Relaxed structures from a DFT study of the recoil ejection of Al(OH) from the surface of hydroxylated α-Al2O3(0001), with 5.1 terminal OH and 5.1 bridging OH per nm²

They can include metastable forms, forms that only their symmetry keeps from distorting, and reference structures, such as a clean host or a free molecule. Many lattices were held, and may come from another functional. Learned potentials proposed many of the starting structures, and made any amorphous part.

A slab (56 Al, 28 H and 98 O atoms), relaxed in r2SCAN with the first 56 atoms held:
182
Lattice="12.5758 0 0 -6.2879 10.891 0 0 0 26.4" pbc="T T F"
H 12.078 0.427 2.001
H 7.579 1.984 2.002
H 3.086 3.545 2.004
H -1.402 5.098 2.001
H 6.686 6.653 2.001
H 2.189 8.203 2
H -2.3 9.76 2
O 7.993 1.371 2.608
O 3.509 2.935 2.607
O -0.982 4.489 2.608
O 7.103 6.043 2.608
O 2.608 7.595 2.608
O -1.886 9.149 2.608
O 6.199 10.703 2.608
H 1.772 1.181 4.071
H 9.855 2.739 4.071
H 5.36 4.297 4.069
H 0.868 5.855 4.068
H -3.622 7.409 4.069
H 4.464 8.963 4.069
H -0.028 10.52 4.068
Al 7.934 1.521 4.303
Al 3.443 3.078 4.302
Al -1.048 4.633 4.303
Al 7.036 6.189 4.303
Al 2.545 7.744 4.302
Al -1.947 9.3 4.302
Al 6.138 10.856 4.303
O 1.209 1.086 4.858
O 9.293 2.642 4.858
O 4.803 4.198 4.859
O 0.311 5.755 4.858
O -4.18 7.31 4.858
O 3.904 8.866 4.857
O -0.588 10.422 4.856
O 10.981 0.625 5.012
O 3.784 1.529 5.037
O 6.489 2.181 5.012
O -0.707 3.085 5.038
O 1.997 3.737 5.011
O 7.378 4.64 5.038
O -2.493 5.293 5.012
O 2.887 6.196 5.038
O 5.591 6.849 5.012
O -1.605 7.752 5.038
O 1.1 8.405 5.012
O 6.479 9.307 5.038
O -3.392 9.96 5.012
O 1.988 10.864 5.038
Al 5.336 1.127 5.858
Al 0.844 2.683 5.858
Al 8.929 4.239 5.858
Al 4.438 5.795 5.858
Al -0.054 7.351 5.858
Al -4.545 8.906 5.858
Al 3.539 10.462 5.858
Al 2.731 0.521 6.201
Al 10.816 2.076 6.201
Al 6.324 3.632 6.2
Al 1.833 5.188 6.2
Al -2.659 6.744 6.201
Al 5.426 8.3 6.201
Al 0.935 9.856 6.201
O 4.305 0.08 7.097
O 6.745 0.548 7.127
O 9.607 0.964 7.14
O -0.187 1.635 7.097
O 2.254 2.105 7.127
O 5.116 2.52 7.14
O 7.898 3.191 7.098
O 10.338 3.66 7.127
O 0.624 4.076 7.139
O 3.406 4.747 7.098
O 5.847 5.216 7.128
O 8.709 5.632 7.14
O -1.085 6.303 7.097
O 1.356 6.772 7.127
O 4.218 7.188 7.14
O 7 7.859 7.098
O -3.135 8.328 7.127
O -0.274 8.744 7.139
O 2.508 9.414 7.097
O 4.949 9.883 7.127
O -4.765 10.299 7.14
Al 12.561 0.005 7.955
Al 8.069 1.56 7.956
Al 3.578 3.117 7.957
Al -0.914 4.672 7.956
Al 7.171 6.228 7.957
Al 2.68 7.784 7.956
Al -1.811 9.34 7.956
Al 5.405 1.031 8.459
Al 0.914 2.587 8.459
Al 8.998 4.143 8.459
Al 4.506 5.699 8.459
Al 0.016 7.254 8.459
Al -4.476 8.81 8.459
Al 3.609 10.366 8.459
O 8.359 0.071 9.276
O 11.221 0.488 9.288
O 1.086 0.956 9.319
O 3.867 1.627 9.276
O 6.73 2.044 9.288
O 9.171 2.512 9.319
O -0.624 3.182 9.276
O 2.238 3.6 9.289
O 4.68 4.068 9.319
O 7.46 4.738 9.277
O -2.253 5.155 9.288
O 0.188 5.624 9.319
O 2.969 6.294 9.276
O 5.831 6.712 9.289
O 8.273 7.18 9.319
O -1.522 7.85 9.276
O 1.34 8.267 9.288
O 3.781 8.736 9.319
O 6.562 9.406 9.276
O -3.151 9.823 9.289
O -0.71 10.292 9.319
Al 2.659 0.516 10.221
Al 10.743 2.071 10.221
Al 6.252 3.627 10.221
Al 1.76 5.183 10.221
Al -2.73 6.739 10.221
Al 5.353 8.295 10.221
Al 0.863 9.851 10.221
Al 8.139 1.468 10.552
Al 3.647 3.024 10.553
Al -0.844 4.579 10.552
Al 7.241 6.135 10.553
Al 2.749 7.691 10.552
Al -1.742 9.247 10.552
Al -6.234 10.802 10.552
O 6.985 0.414 11.406
O 9.689 1.058 11.379
O 2.493 1.97 11.406
O 5.197 2.614 11.378
O -1.998 3.526 11.406
O 0.706 4.17 11.379
O 6.086 5.082 11.406
O 8.791 5.725 11.379
O 1.595 6.638 11.406
O 4.298 7.282 11.378
O -2.897 8.194 11.406
O -0.192 8.837 11.379
O 5.188 9.75 11.406
O -4.684 10.394 11.378
O -0.311 1.504 11.563
O 7.773 3.059 11.564
O 3.282 4.615 11.564
O -1.21 6.171 11.563
O 6.876 7.727 11.565
O 2.383 9.283 11.562
O -2.107 10.838 11.565
Al 5.539 1.069 12.116
Al 1.046 2.625 12.116
Al 9.131 4.18 12.116
Al 4.64 5.737 12.116
Al 0.148 7.292 12.116
Al -4.342 8.849 12.116
Al 3.741 10.404 12.115
H 11.706 1.4 12.355
H 7.216 2.954 12.357
H 2.723 4.512 12.357
H -1.768 6.067 12.356
H 6.317 7.622 12.358
H 1.825 9.179 12.355
H -2.665 10.733 12.358
O 5.486 1.219 13.811
O 0.985 2.769 13.81
O 9.072 4.324 13.811
O 4.582 5.884 13.811
O 0.085 7.433 13.811
O -4.395 8.999 13.811
O 3.676 10.545 13.81
H 5.907 0.614 14.424
H 1.402 2.161 14.425
H 9.49 3.717 14.425
H 5.001 5.277 14.424
H 0.501 6.826 14.425
H -3.974 8.393 14.424
H 4.092 9.937 14.425
